Calculated properties

Task: estimate the r²SCAN result for a 2D Ga2Se3 monolayer of the α-In2Se3 structure type (at +1% biaxial strain, in a form with sixfold metals and the middle anion centred (AbCaB), on the polar form's lattice) (remark: not checked against measurements).
Answer: energy relative to the polar phase 564.26 meV per 5-atom cell

Q: What does PBEsol give for 2D In2Se3 (monolayer, structure type α-In2Se3) (at +4% biaxial strain, in a form with sixfold metals and the middle anion moved along a lattice vector, on the polar form's lattice) (remark: not checked against measurements)?
A: The energy relative to the polar phase is 98.64 meV per 5-atom cell.

Task: estimate the PBEsol result for a 2D Ga2S3 monolayer of the α-In2Se3 structure type (at -1% biaxial strain, in a form that is polar, but stacked as AbBaC, on the polar form's lattice) (remark: not checked against measurements).
Answer: energy relative to the polar phase 8.78 meV per 5-atom cell

Task: estimate the r²SCAN result for a 2D In2S3 monolayer of the α-In2Se3 structure type (in a form that is polar, but stacked as AbBaC, on its own relaxed lattice) (remark: not checked against measurements).
Answer: energy relative to the polar phase 4.44 meV per 5-atom cell